DFT results

r²SCAN predicts that an O atom (bonded to 1 In and 2 Ga; 2.76 Å from the defect) at an O vacancy holding one H (charge +1; as H on metal; the missing O was bonded to 1 In, 1 Ga and 2 Zn; nearest metals Ga at 1.9 Å, Zn at 2.3 Å, Zn at 2.4 Å, In at 2.5 Å and Zn at 3.2 Å) in amorphous InGaZnO4 (remark: such values missed their lab check; a learned potential made the glass) has a C_Q (e²qQ/h) of ¹⁷O of 6.18 MHz and a quadrupolar asymmetry of 0.57.